r2SCAN gives the Σ9 (114)[1-10] symmetric tilt boundary in fcc Al a r_void,max (void center to nearest nucleus) of 2.20 Å.
r2SCAN predicts that the Σ99 (557)[1-10] symmetric tilt grain boundary in rock-salt MgO has a r_void,max (void center to nearest nucleus) of 2.04 Å.
r2SCAN gives the Σ9 (114)[1-10] symmetric tilt grain boundary in rock-salt HfN a r_void,max (void center to nearest nucleus) of 2.23 Å.
r2SCAN gives the asymmetric 43.2° grain boundary (5 -8 4)/(-10 -2 1) (Σ35) in bcc Mo a circumradius of the largest empty Delaunay sphere through the nuclei of 2.15 Å.
r2SCAN gives the asymmetric 40° grain boundary (8 -5 2)/(1 -3 1) in L10 TiAl (remark: without spin, though a magnetic state lies lower; its electronic or magnetic state is unsure) a circumradius of the largest empty Delaunay sphere through the nuclei of 2.22 Å.
r2SCAN predicts that the Σ5 (210)[001] symmetric tilt grain boundary in diamond-cubic C has a r_void,max (void center to nearest nucleus) of 1.66 Å.
r2SCAN gives the Σ43 (761)[-111] symmetric tilt grain boundary in bcc Nb a r_void,max (void center to nearest nucleus) of 2.02 Å.
r2SCAN gives the (30-32)[1-210] symmetric tilt grain boundary in AlB2-type TiB2 a r_void,max (void center to nearest nucleus) of 1.81 Å.
r2SCAN gives the Σ17 (410)[001] symmetric tilt grain boundary in L12 Al3Sc a r_void,max (void center to nearest nucleus) of 2.26 Å.
r2SCAN gives the Σ3 (22-1)/(001)[1-10] asymmetric tilt grain boundary in CsCl-type RuAl a r_void,max (void center to nearest nucleus) of 2.09 Å.
r2SCAN predicts that the asymmetric 46.8° grain boundary (1 -12 8)/(14 -3 2) (Σ19) in fcc Ir has a circumradius of the largest empty Delaunay sphere through the nuclei of 2.30 Å.
r2SCAN predicts that the C11b-phase WSi2 bicrystal boundary of symmetric tilt type, with grain boundary plane (334) and rotation axis [1-10] has a r_void,max (void center to nearest nucleus) of 2.28 Å.
r2SCAN predicts that the asymmetric 35.4° grain boundary (1 -4 1)/(-11 -4 5) (Σ27) in fcc Cu has a circumradius of the largest empty Delaunay sphere through the nuclei of 1.98 Å.
r2SCAN predicts that the Σ21 (541)[-111] symmetric tilt grain boundary in CsCl-type RhAl has a r_void,max (void center to nearest nucleus) of 2.05 Å.
r2SCAN predicts that the Σ9 (114)[1-10] symmetric tilt grain boundary in CsCl-type NiAl has a r_void,max (void center to nearest nucleus) of 1.94 Å.
r2SCAN predicts that an asymmetric grain boundary in FeB-type TiSi with boundary planes (5 -1 2) and (2 -1 -1) and a misorientation angle of 56° (remark: a lower structure may exist) has a circumradius of the largest empty Delaunay sphere through the nuclei of 2.22 Å.
r2SCAN gives the asymmetric 50° grain boundary (-3 0 1)/(-5 -1 8) in C11b MoSi2 a circumradius of the largest empty Delaunay sphere through the nuclei of 2.28 Å.
r2SCAN predicts that the Σ15 (5-12)[11-2] symmetric tilt grain boundary in CsCl-type IrAl has a r_void,max (void center to nearest nucleus) of 2.26 Å.
r2SCAN predicts that the (32-51) twin interface in MoP (WC type) has a r_void,max (void center to nearest nucleus) of 2.27 Å.
r2SCAN gives the Σ7 (321)[-111] symmetric tilt grain boundary in rock-salt ZrN a r_void,max (void center to nearest nucleus) of 2.13 Å.
r2SCAN predicts that the asymmetric 77° grain boundary (3 -1 0)/(1 1 0) in δ-Ni2Si (remark: may depend on the cell's size) has a circumradius of the largest empty Delaunay sphere through the nuclei of 1.92 Å.
r2SCAN predicts that the Σ3 (552)/(112)[1-10] asymmetric tilt grain boundary in bcc W has a r_void,max (void center to nearest nucleus) of 2.17 Å.
r2SCAN gives the fcc Rh grain boundary (Σ11, asymmetric tilt, planes (995)/(-3 -3 13), rotation axis [1-10]) (remark: a lower structure may exist; may depend on the cell's size) a r_void,max (void center to nearest nucleus) of 2.08 Å.
r2SCAN gives the twin boundary on (31-43) in hcp Os a r_void,max (void center to nearest nucleus) of 2.19 Å.